Computed values

According to DFT-r2SCAN, a freestanding (101) thin film (t = 3.09 nm) of Os$_{2}$Al$_{3}$ (space group I4/mmm) (51-atomic-layer slab with two Al-terminated surfaces, each cleaved 0.59 Å above the underlying Al layer) (remark: this method missed its lab check on elements' work functions; magnetic here, unlike the bulk, perhaps spuriously) has a WF of 3.93 eV.